DFT results

With CCSD(T)//PBE0-D3(BJ), we obtain for the gas-phase reaction MoCl4(NMe2) → MoCl4 + NMe2 (remark: not checked against measurements) a reaction enthalpy for bond cleavage at 298 K of 191.7 kJ/mol. With r2SCAN+rVV10, we obtain for Lu-doped tetragonal (P42/nmc) ZrO<sub>2</sub> with Lu on 6.25% of cation sites and compensating vacancies on 1.56% of O sites (zero pressure, one Zr<sub>30</sub>Lu<sub>2</sub>O<sub>63</sub> SQS) a mean Bader net atomic charge on lutetium of 2.24 e, a mean Bader net atomic charge on zirconium of 2.70 e and a mean Bader net atomic charge on oxygen of -1.35 e. With r2SCAN with HSE06 band edges, we obtain for the Mn<sub>Cu</sub> defect in Cu<sub>2</sub>O in Pn-3m, cubic (at the chemical-potential limit giving the lowest formation energy, Δμ(Mn) = -3.22 eV, Δμ(Cu) = 0 eV (elemental references)) (remark: not checked against measurements) a formation energy in the +1 charge state with the Fermi level at the valence band maximum of 1.20 eV, a formation energy in the 0 charge state with the Fermi level at the valence band maximum of 2.61 eV and a formation energy with the Fermi level at midgap of 2.22 eV. Calculations on the (Zr<sub>Hf</sub>–N<sub>i</sub>) defect complex in monoclinic HfO<sub>2</sub> in P2<sub>1</sub>/c, monoclinic (charge +2, C1 symmetry, local vibrational mode: the 2nd highest of 2, an asymmetric O-N-O stretch) with r²SCAN (remark: its lab check passed, but had no case like this) yield an ω<sub>harm</sub> of 919 1/cm and a harmonic LVM frequency (defect nitrogen as ¹⁵N instead of ¹⁴N) of 901 1/cm. Calculations on oxygen interstitial (O_i) in amorphous Ga-Zn oxide with Ga:Zn = 2:1 (peroxide site, bond lengths at q = 0: O–Ga 1.85 and 1.97 Å on one end, O–Zn 2.03 Å and O–Ga 2.13 Å on the other) with DD-PBE0 (remark: a learned potential made the glass; not checked against measurements, and a related check on crystals missed; a single hole may be bound too weakly; one site in one model) yield a (0/-1) acceptor level below the conduction band of 0.99 eV, a (-1/-2) double acceptor level below the conduction band of 3.01 eV, a (0/-1) acceptor level above the valence band of 3.18 eV and a (-1/-2) double acceptor level above the valence band of 1.16 eV. With B3LYP-D4/C-PCM, we obtain for the transition state in the aqueous cleavage of the Ge-Ge bond of GeH2(GeH3)-GeH3 (a cluster model of germanium) by HCl (3 further explicit waters, etchant at 1 mol/L, its parts already together, direct path with no adduct; at this point: Ge-Cl forms, Ge-Ge breaks and 2 H transfers) a r(Ge–Ge_leaving) of 3.429 angstrom, an imaginary frequency magnitude of 466 1/cm, a length of the partially formed Ge-Cl bond of 2.293 angstrom and an entering group–reaction centre–leaving group angle of 168 °. With r²SCAN, we obtain for an O atom (bonded to 4 In; 3.24 Å from the defect) at interstitial H (charge -1; as a hydroxyl; nearest metals In at 2.5 Å, In at 2.7 Å, Zn at 2.8 Å, Zn at 2.8 Å and In at 2.9 Å) in a-In–Ga–Zn–O with cation ratio In:Ga:Zn = 2:1:1 (remark: such values missed their lab check; a learned potential made the glass; the structure isn't a minimum in HSE06; metals trap two of the electrons, and in HSE06 such forms are almost never as stable as charge +1; includes a lasting rearrangement of the glass) a ¹⁷O quadrupole coupling constant (C_Q) of -1.12 MHz and an EFG asymmetry parameter η of 0.67. Calculations on the Co<sub>Ba</sub> defect in tetragonal TiBaO<sub>3</sub> in P4mm, tetragonal with r2SCAN with HSE06 band edges (remark: the perfect host is probably unstable at 0 K; this method missed its lab check on levels) yield a 0–0 transition energy for hole capture starting from charge state 0 of 1.89 eV, a reorganization energy for hole capture by the q = 0 defect of 1.29 eV, a mean phonon energy ħω for hole capture at q = 0 of 44 meV, a lower-bound estimate of the Huang–Rhys parameter S for hole trapping in charge state 0 of 29.7 and a classical hole capture barrier (q = 0) of 0.07 eV. With r2SCAN ΔSCF on r2SCAN+rVV10 geometries, we obtain for an N atom (bonded to 2 C, and to Si of the surface) of intact adsorbed pyridine on clean Si-Co-Si trilayer-terminated CoSi<sub>2</sub>(111) (coverage = 0.91/nm2) (remark: its lab check passed, but had no case like this) a N 1s core-level binding energy relative to E<sub>F</sub> (calibrated against one experimental peak) of 399.75 eV. With HSE06-D3(BJ)//r2SCAN+rVV10, we obtain for the reaction [C3H6Cl2Si]H* + RuO4 → [C3H6Cl2Si]ORuO2(OH)* at a full inhibitor layer of trichloro(propyl)silane (bound by Si(nPr)Cl3 + H* → SiC3H7Cl2* + HCl; 2.6 per nm²), less one molecule per cell, on NH<sub>2</sub>/NH-terminated amorphous Si<sub>3</sub>N<sub>4</sub> (4.3 NH<sub>2</sub>/nm², 4.3 NH/nm²) (1.16 nm² surface unit cell) (remark: not checked against measurements; its edge-sharing tetrahedra may be unusually reactive; one patch of a glass that a learned potential made; the slab has a lower form) a reaction energy from the separated reactants to the adsorbed products of -1.82 eV. Calculations on one Ne atom in amorphous-phase AlN (in one cell's bottleneck window, ringed by 4 aluminum and 4 nitrogen atoms, centered 1.85 Å from the nearest atom of the unperturbed matrix, closest approach 1.99 Å between neon and aluminum) with r2SCAN on r2SCAN+rVV10 geometries (remark: not checked against measurements; a learned potential made the glass; bonds of the glass change; counted from a lower form of the glass) yield a migration barrier from the lowest-energy site to the highest saddle point on the most favorable path through the glass of 2.78 eV. With ωB97M-V//PBE0-D3(BJ), we obtain for the gas-phase reaction Ga(hfac)3 + H2O → Ga(OH)(hfac)2 + Hhfac (hfac: hexafluoroacetylacetonato) (remark: not checked against measurements; the saddle lies below the separated products; the barrier from the reactants' complex may be much higher) a H<sub>TS</sub> − ΣH(separated reactants) at 298 K, one step of 70.5 kJ/mol, a single-step Gibbs energy of the transition state relative to separated reactants at 298 K and 1 bar of 116 kJ/mol, a single-step Gibbs energy of the transition state relative to separated reactants at 500 K and 1 bar of 148 kJ/mol and a single-step Gibbs energy of the transition state relative to separated reactants at 700 K and 1 bar of 181 kJ/mol. Calculations on the reaction Si-O + HF → Si-F + H-O of one molecule with one Si-O bond in organosilicate glass (SiCOH) with CH3/Si = 1 (Si<sub>22</sub>C<sub>22</sub>O<sub>33</sub>H<sub>66</sub> model) (a single typical 1.63 Å bond between the attacked Si (bound to 3 O, 1 C) and the leaving O (bound to 2 Si, bond angle 148°)) with rev-vdW-DF2 on r2SCAN+rVV10 geometries (remark: the same calculation in r2SCAN+rVV10 missed its lab check on reaction energies; the glass is a bond-switching model) yield a net reaction energy E<sub>rxn</sub> (reference: molecule in vacuum and empty glass matrix, negative values favorable) of -0.20 eV. With HSE06, we obtain for polar orthorhombic (Pca21) HfO<sub>2</sub> with Sc on 6.25% of the cation sites and F on 3.12% of the anion sites (mechanically free, single Hf<sub>30</sub>Sc<sub>2</sub>O<sub>62</sub>F<sub>2</sub> SQS, monodomain, long axis as 1, polarization as 3, sign of P taken from the fluorite reference) (remark: not checked against measurements) an elastic tensor component C<sub>44</sub> of 96 GPa, an elastic tensor component C<sub>55</sub> of 89 GPa and an elastic tensor component C<sub>66</sub> of 130 GPa. Calculations on the (Ga<sub>Ti</sub>–V<sub>Ti</sub>) defect complex in alpha-Ti in P6<sub>3</sub>/mmc, hexagonal (lowest-energy state along the hop path) with RPBE (remark: a rival form or path lies close; the same calculation in PBEsol missed its lab check) yield a lowest principal value of the force dipole tensor (positive when it dilates the crystal) of -8.2 eV, an intermediate principal elastic dipole component (sign convention: positive = expansive) of -5.9 eV and a P<sub>1</sub> (elastic dipole principal values ordered P<sub>1</sub> ≥ P<sub>2</sub> ≥ P<sub>3</sub>, positive for dilatation of the crystal) of -5.0 eV. With r2SCAN+rVV10, we obtain for an unsupported 8-cation-layer (011) slab cleaved from ferroelectric o-ZrO<sub>2</sub> (Pca21) (P ∥ c, NH<sub>2</sub>⁻(ads) on the P+ face and H⁺(ads) on the P− face, 1 of each per 38 Å² cell) (remark: not checked against measurements) a mean metal–ligand bond distance ⟨d⟩ in metal layer 1 numbered from the positive polar face of 2.107 angstrom, a mean metal–ligand bond distance ⟨d⟩ in metal layer 2 numbered from the positive polar face of 2.144 angstrom, a mean metal–ligand bond distance ⟨d⟩ in metal layer 3 numbered from the positive polar face of 2.152 angstrom, a mean metal–ligand bond distance ⟨d⟩ in metal layer 4 numbered from the positive polar face of 2.148 angstrom, a mean metal–ligand bond distance ⟨d⟩ in metal layer 5 numbered from the positive polar face of 2.147 angstrom and a mean metal–ligand bond distance ⟨d⟩ in metal layer 6 numbered from the positive polar face of 2.145 angstrom. With transition-state theory on HSE06-D3(BJ)//r2SCAN+rVV10, we obtain for the reaction O-H* + Mo(NtBu)2(NMe2)2 → O-Mo(NtBu)2(NMe2)* + HNMe2 (Mo(NtBu)2(NMe2)2 = bis(tert-butylimido)bis(dimethylamido)molybdenum) at a full inhibitor layer of bis(dimethylamino)dimethylsilane (bound by SiMe2(NMe2)2 + H* → SiC4H12N* + C2H7N; 1.8 per nm²), less one molecule per cell, on amorphous Al<sub>2</sub>O<sub>3</sub> surface bearing 7.2 OH groups per nm² (at a gas pressure of 10 Pa, in a 1.11 nm² simulation cell) (remark: not checked against measurements; crowded by its periodic images; from a constrained structure, not a true saddle; one patch of a glass that a learned potential made; the slab has a lower form; the top may be a constrained point on the way into the layer; with estimated vibrations) a base-10 logarithm of the per-site net rate in s⁻¹ at 150 °C, assuming no competing reactions of 3.1, a base-10 logarithm of the per-site net rate in s⁻¹ at 250 °C, assuming no competing reactions of 1.8 and a base-10 logarithm of the per-site net rate in s⁻¹ at 350 °C, assuming no competing reactions of 1.0. With HSEsol, we obtain for the (Li<sub>Zn</sub>–Sn<sub>Ga</sub>) defect complex in ZnGaInO<sub>4</sub> in P2/m, monoclinic (ordered cations, ground-state configuration in each charge state) (remark: not checked against measurements) a minimum principal component of the elastic dipole tensor for q = 0 (positive = expansive) of 5.6 eV, an intermediate eigenvalue of the elastic dipole tensor in charge state 0 (positive for lattice expansion) of 6.0 eV and a highest principal component of the elastic dipole tensor, P<sub>max</sub> (charge state 0, positive for expansion of the host) of 6.2 eV. Calculations on the insertion reaction MoO<sub>2</sub>Br<sub>2</sub> + SiF<sub>2</sub> → MoO<sub>2</sub>(SiBrF<sub>2</sub>)Br in the gas phase with ωB97X-D3(BJ) yield a distance between the Mo and Br atoms of the reacting bond in the first reactant of 2.38 angstrom, a Mayer bond order of the first reactant's reacting molybdenum–bromine bond of 1.03 and a Hirshfeld charge of Mo in the first reactant of 0.83 e. Calculations on a vdW trilayer of MoS<sub>2</sub> (AbA, bottom), MoS<sub>2</sub> (BaB, middle) and WS<sub>2</sub> (AcA, top) (stacking order: bottom → top, anions: uppercase, in-plane lattices: strained to match) with optB86b-vdW (remark: not checked against measurements) yield a distance between neighboring atomic planes at the interface of layers 1 and 2 from the bottom of 3.056 angstrom and a distance between neighboring atomic planes at the interface of layers 2 and 3 from the bottom of 3.056 angstrom. Calculations on thermal ALD of RuSi using Ru(CO)<sub>5</sub> followed by Si<sub>3</sub>H<sub>8</sub> on Ru/Si-terminated CsCl-type RuSi(110) (doses: 10 Pa for 2 s then 100 Pa for 10 s, with 5 s purges) with a mean-field microkinetic model on r2SCAN+rVV10//rev-vdW-DF2 (worse than guessing on published processes) (remark: this model missed its lab check; growth from the precursor alone may be false; the model has no sink for the precursor's carbon, so any that stays limits growth; unlimited, CVD-like growth from an endless supply of gas, off the film's composition, with solid C favoured) yield a net areal density of Ru atoms added per cycle at 200 °C of 78 atoms/nm², a net areal density of Si atoms added per cycle at 200 °C of 120 atoms/nm², a net areal density of Ru atoms added per cycle at 300 °C of 7100 atoms/nm², a net areal density of Si atoms added per cycle at 300 °C of 11000 atoms/nm², a net areal density of Ru atoms added per cycle at 400 °C of 130000 atoms/nm² and a net areal density of Si atoms added per cycle at 400 °C of 200000 atoms/nm². Calculations on the CHCHCHCHCHO* + O* → CHCHCCHCHO* + OH* step on the (0001) surface of Ru with optB88-vdW//rev-vdW-DF2 (remark: not checked against measurements) yield a ΔE<sub>rxn</sub> (species adsorbed separately) of 0.47 eV. Calculations on the gas-phase dissociative ionization e⁻ + MeSO3H → CH3SO2⁺ + OH + 2 e⁻ (parent molecule: methanesulfonic acid) with ωB97M-V//ωB97X-D3(BJ) (remark: not checked against measurements) yield a thermochemical threshold at 0 K of 12.50 eV. Calculations on the fourth transition state in the aqueous oxidation of the Ge-Si bond of Ge(OH)3-SiH3 (a cluster model of SiGe) by HO2⁻ (3 further explicit waters, etchant at 1 mol/L, multistep oxidation; at this point: Si-O breaks and H transfer) with B3LYP-D4/C-PCM yield a Ge–Si distance to the leaving group of 4.839 angstrom and an imaginary frequency magnitude of 541 1/cm.